Computed values

DFT (r2SCAN) gives half-Heusler YPtBi (+2% uniaxial strain along [111]) (remark: without LO-TO splitting) a maximum zone-center phonon frequency (no LO-TO splitting) of 161 cm^-1. DFT (PBEsol) gives a sheet of WSe2 a VBM depth below vacuum of 5.14 eV. DFT (PBEsol) predicts that ordered MgSi0.25Ge0.75 [Amm2] has an atomic volume of 19.1 A^3/atom. DFT (r2SCAN) gives Hg2STe [Cm] (on the lattice of Cd2STe) an average nearest-neighbor distance of 2.620 Å and a ⟨d⟩ from the Hg site to its 4 NNs of 2.701 Å. DFT (LDA) gives half-Heusler LuNiSb [F-43m] (+3.6% biaxial strain in the (111) plane, other dimensions held) a strain energy per atom of 36.35 meV/atom and a ⟨σ_∥⟩ (tension positive) of 8.394 GPa. PW91 gives ordered Zr0.5Ti0.5O2 [P2_1] (remark: doubtful) an orientationally averaged effective hole mass (harmonic average) of 2.811 m₀. DFT (PBEsol) predicts that PbCd4S5 [I4/mmm] has an atomic volume of 21.0 A^3/atom. PBE+rVV10L predicts that Cs2KLiCl4 [P4mm] (remark: doubtful: it includes the strain energy of another functional's geometry) has a formation enthalpy of -1.95 eV/atom. DFT (PBEsol) gives Ta2Mo4CN5 [P3m1] (+1% biaxial strain in the (0001) plane) a near-Fermi-level density of states (DOS, window half-width ≈ 0.4 eV) of 0.401 states/eV per atom. MACE-MPA-0 (machine-learned potential) predicts that HfZr2O6 [Immm] (at 7.5 GPa) has an atomic volume of 10.9 A^3/atom. DFT (PBE) predicts that In3Ga2AlN6 [P3m1] (+1% uniaxial strain along [0001]) (remark: doubtful: the gap is so narrow that the bands may be crossed or inverted) has a theoretical smallest valence-to-conduction band gap at the same k-point of 0.069 eV. DFT (LDA) gives Fe3ScC [Pm-3m] (on the lattice of Fe3AlC) a near-Fermi-level density of states (DOS, window half-width ≈ 0.2 eV) of 1.136 states/eV per atom and a largest on-site spin moment of 0.001 Bohr magnetons.